Calculated properties

ordered In1.5Al0.5O3 (P-6m2), (11-20) surface, film thickness 6.8 Å; SevenNet-0 (machine-learned potential); E_surf 0.8 J/m²